Computed values

r2SCAN+rVV10 gives a surface Ta atom (bonded to 3 N, and to N and Si of the adsorbate; 0.1 Å above the adsorbate-free surface's top heavy atom) beside reacted SiMe2(NMe2)2 (split into C4H12NSi (on Ta) and C2H6N (on Ta)) on bare θ-TaN(0001), ending in Ta (surface concentration Γ = 1.12 nm⁻²) (remark: the surface is metastable, as it has a lower form; other products may be lower) a smallest bonded Ta–N distance of 2.26 Å, a maximum Ta–N bond length of 2.30 Å, a Ta–N bond length to the adsorbate of 2.29 Å and a Ta–Si bond length to the adsorbate of 2.74 Å.